DFT results

| Crystal | Space group | Case | Functional | Remark | Surface energy [J/m²] |
|---|---|---|---|---|---|
| MgAgCl3 (11-20) surface | R-3 | 13.0 Å film | HISS | doubtful: it includes the strain energy of another functional's geometry | 0.22 |